DFT results

rev-vdW-DF2 gives Ir(acac)3 adsorbed on Ir(111) precovered with 3.7 CH3 per nm² (1.61 nm² cell, acac: acetylacetonate) a Bader charge on the adsorbate (net) of -0.50 e, a Δφ on adsorption of -1.45 eV and a largest harmonic frequency of the adsorbed species of 3112 cm-1.
rev-vdW-DF2 predicts that atomic Ir adsorbed on Al/Ir-terminated IrAl(110) precovered with 4.9 AlCl per nm² (1.02 nm² cell) (remark: the layer rearranges into a higher form than its reference, and a lower one may exist) has a Bader charge on the adsorbate (net) of -2.04 e, a Δφ on adsorption of -0.12 eV and a largest harmonic frequency of the adsorbed species of 157 cm-1.
rev-vdW-DF2 gives HCO on chd-precovered Ru(0001) (1.3 chd/nm²) (1.59 nm² cell, chd: 1,3-cyclohexadiene) (remark: an adsorbed state may be short-lived; the search may have missed a lower arrangement of the layer) a Bader charge on the adsorbate (net) of -0.51 e, a Δφ on adsorption of -0.02 eV and a largest harmonic frequency of the adsorbed species of 2812 cm-1.
rev-vdW-DF2 predicts that AlH(CH3)2 adsorbed on Al-terminated γ-TiAl(110) precovered with 3.7 CH3CH(CH3)O per nm² (1.37 nm² cell) (remark: an adsorbed state may be short-lived; the search may have missed a lower arrangement of the layer) has a Bader charge on the adsorbate (net) of -0.03 e, a Δφ on adsorption of 0.37 eV and a largest harmonic frequency of the adsorbed species of 2995 cm-1.
r2SCAN+rVV10 predicts that MoCl₅ on hydroxylated h-La₂O₃(0001) (10.0 OH/nm²) (coverage 0.83 per nm², intact) (remark: one of several forms of this termination; the surface is metastable, as it has a lower form; a bond of the surface opens) has a Bader charge on the adsorbate (net, positive for electron loss) of -0.67 e, a shift in the local vacuum level above the surface upon adsorption of 2.24 eV and an adsorbate spin magnetic moment from Hirshfeld partitioning (absolute value) of 1.04 μB.
rev-vdW-DF2 predicts that Mo(PhMe) adsorbed on Mo(110) precovered with 9.1 O per nm² (1.75 nm² cell) has a Bader charge on the adsorbate (net) of 0.91 e, a Δφ on adsorption of -1.06 eV and a largest harmonic frequency of the adsorbed species of 3124 cm-1.
r2SCAN+rVV10 gives AsH3 adsorbed on GaN(0001), with NH2 on three in four of the top Ga atoms and NH3 on the rest (coverage 0.95 per nm², intact) (remark: the slab has an unscreened polarization field) a Bader charge on the adsorbate (net, positive for electron loss) of -0.01 e and a shift in the local vacuum level above the surface upon adsorption of 0.06 eV.
rev-vdW-DF2 gives Rh(Me-amd)(CO)2 adsorbed on Rh(111) precovered with 7.6 CO per nm² (1.57 nm² cell, Me-amd: N,N'-dimethylacetamidinate) a Bader charge on the adsorbate (net) of -0.07 e, a Δφ on adsorption of -1.00 eV and a largest harmonic frequency of the adsorbed species of 3093 cm-1.
rev-vdW-DF2 gives H₂O(ads) on (Ni,Si)-terminated NiSi(111) with O preadsorbed at 13.0 nm⁻² (1.16 nm² cell) (remark: the surface itself rearranges; the layer rearranges into a lower form than its reference; the layer has a lower arrangement that the search missed; may include a further rebuilding of the surface) a Bader charge on the adsorbate (net) of -0.04 e, a Δφ on adsorption of -0.40 eV and a largest harmonic frequency of the adsorbed species of 2833 cm-1.
r2SCAN+rVV10 gives SiH3(NiPr2) adsorbed on bare Cu2O(111) (coverage 0.81 per nm², intact) (remark: at best metastable, as a reacted form is lower in r2SCAN+rVV10) a Bader charge on the adsorbate (net, positive for electron loss) of 0.10 e and a shift in the local vacuum level above the surface upon adsorption of -0.77 eV.
r2SCAN+rVV10 predicts that hydroxylated monoclinic ZrO₂(1̄11) with 2.3 terminal OH, 2.3 bridging OH and 2.3 H₂O per nm², with CH₄ adsorbed (coverage 0.75 per nm², intact) has a Bader charge on the adsorbate (net, positive for electron loss) of 0.00 e and a shift in the local vacuum level above the surface upon adsorption of -0.09 eV.
rev-vdW-DF2 gives SiH₂I adsorbed on Br-precovered (7.4 nm⁻²) Si-terminated Mo₃Si(110) (1.35 nm² cell) (remark: the layer rearranges into a higher form than its reference, and a lower one may exist) a Bader charge on the adsorbate (net) of -0.06 e, a Δφ on adsorption of -0.03 eV and a largest harmonic frequency of the adsorbed species of 2204 cm-1.